DFT results

WMo3Te8 (space group Pm), Se substituting for Te (site 1 of 8), 1 in 16 by rev-vdW-DF2 -> substitution energy -0.61 eV
monoclinic tricobalt tetraselenide, (001) facet, 15.8 Å thick film by rSCAN -> average DOS within approximately ±0.2 eV of the Fermi level 0.527 states/eV per atom, spin polarization near E_F -3.09 %, maximum local spin moment 1.399 μB
antifluorite dimagnesium stannide (space group Fm3̄m), neutral magnesium vacancy, 24-atom supercell, Mg-rich conditions by r2SCAN+SOC (remark: doubtful: it includes the strain energy of another functional's geometry) -> formation energy E_f 1.38 eV
tetragonal ordered Mg₂Si₀.₅Ge₀.₅ (space group P4/mmm) by r2SCAN meta-GGA -> G_H 50.88 GPa, VRH Young's modulus 118.2 GPa, Poisson's ratio (Hill) 0.161, longitudinal acoustic velocity (polycrystalline average) 6.997 km/s, polycrystalline shear wave velocity 4.447 km/s, Debye characteristic temperature from elastic data 525.2 K